Calculated properties

rutile GeO2 in P42/mnm, Ni on Ge's site, with the pure elements as reservoirs by rev-vdW-DF2 with HSE06 band edges (remark: not checked against measurements) => formation energy with Fermi level in mid gap 3.11 eV, most stable charge with Fermi level in mid gap 0.00 e
amorphous AlOF, ligand transfer F* + Ga(CH3)3 → CH3* + GaF(CH3)2, which hands CH3 to a top Al atom (originally bonded to 4 F and 2 O), 1.39 nm² cell by r2SCAN+rVV10 (remark: not checked against measurements; one site of one small amorphous model; the ligand ends on another atom; the starting site has a lower form) => reaction energy (from the separated reactants to the separated products) 0.92 eV, desorption energy of the gaseous product 1.16 eV
α-cristobalite SiO2(101) with 4.9 single Si-OH groups per nm², reaction O-SiH2(NEt2)* + O3 → O-SiH2(NEtCHMe-OOOH)* (oxidant's insertion; following O-H* + SiH2(NEt2)2 → O-SiH2(NEt2)* + HNEt2; the grafted Si is bonded to one O of the surface), 1.63 nm² cell by rev-vdW-DF2//r2SCAN+rVV10 (remark: not checked against measurements) => reaction energy (from the separated reactants to the product, at the best site found) -2.24 eV
C at the coincidence interface of W(001) with TiN(001), one solute atom per 0.80 nm², matched at 8:9 surface cells, rotated by 45°, TiN strained by -0.2% and -0.2% by RPBE (remark: the same calculation in r2SCAN missed its lab check; an idealized interface, with no sites tried inside the TiN) => Rice-Wang change in the work of separation per solute atom (negative if embrittling) (solute on the W fracture surface) -1.05 eV
perovskite SrHfO3 with 2 In for Hf and 1 O vacancy in 8 formula units, lowest arrangement found, stress-free, space group Pm, pseudocubic axes a ≤ b ≤ c, single domain at 0 K and fixed strain by LDA (remark: the same calculation in r2SCAN+rVV10 missed its lab check) => mean static permittivity 23.5, static permittivity along a 25.8, static permittivity along b 22.3, static permittivity along c 22.5
Si0.5Ge0.5(100), with OH on each dimer's Si and H on its Ge, on alternate sides of the row, band of the Ge-H stretch of GeH bonded to Ge and two Si (one mode per cell) at the reacting site after the step O-H* + Hf(NMe2)4 → O-Hf(NMe2)3* + HNMe2, 1.2 nm² cell by r2SCAN+rVV10 (remark: one random arrangement of the alloy; the product may have lower forms) => harmonic wavenumber 2016 cm-1, anharmonic wavenumber (Morse estimate) 1933 cm-1, harmonic wavenumber with D in place of H 1435 cm-1
monoclinic Ga2O3, (Zr_Ga + V_Ga) complex, on the Ga site with 4 O neighbours at a mean 1.84 Å and the Ga site with 4 O neighbours at a mean 1.84 Å, net spin 2 μB at charge +2 and 1 μB at charge +1 by HISS + one-dimensional multiphonon theory with HSE06 coupling (remark: the same atoms are lower as another defect; one charge is never the lowest (negative U); the pair isn't bound at some charges; the carrier changes its orbital on the way; one vibration describes it poorly; other routes probably dominate; such values missed their lab check badly, and real capture can be far faster) => direct multiphonon capture cross-section at 300 K (electron capture at charge +2) 8e-18 cm²
β-Si3N4(0001) functionalized with 6.0 NH2 and 6.0 NH per square nanometer, reaction N-H* + BMe3 → N-BMe2* + CH4 (first ligand exchange), 1.50 nm² cell by HSE06-D3(BJ)//r2SCAN+rVV10 => computed gap of the thin slab with its surface states (before the step) 4.14 eV, highest occupied level of the slab (before the step, relative to vacuum) -4.87 eV, lowest unoccupied level of the slab (before the step, relative to vacuum) -0.73 eV, computed gap of the thin slab with its surface states (at the transition state) 4.37 eV, computed gap of the thin slab with its surface states (after the step, with any gaseous product gone) 4.32 eV, highest occupied level of the slab (after the step, with any gaseous product gone, relative to vacuum) -5.17 eV